First-principles data

With r²SCAN with a full core hole, we obtain for an O atom (neighbours Ga at 1.83 Å (which has 5 O), Ga at 1.89 Å (5 O), In at 2.13 Å (5 O)) in amorphous InGaZnO$_{4}$ cooled from the melt at 270 K/ps (defect-free cell from quench 5, reconstructed into a lower-energy geometry, 1 eV spectral smearing, energy scale anchored to the experimental peak of ZnO) (remark: such values missed their lab check; a learned potential made the glass) a photon energy at which the O K-edge absorption cross section first reaches 0.25 Mb of 532.34 eV, an O K-edge XAS centroid (528–548 eV) of 539.21 eV, an E$_{peak}$ (O K-edge XAS, peak 1 of 2) of 534.6 eV and an energy of the 2nd of 2 maxima in the oxygen K-edge X-ray absorption spectrum of 539.2 eV.

Calculations on the gas-phase dissociative ionization e⁻ + Se(NMe2)(OH) → Se(OH) + NMe2⁺ (rearranged) + 2 e⁻ with ωB97M-V//ωB97X-D3(BJ) (remark: not checked against measurements) yield a thermochemical onset at 0 K of 7.97 eV.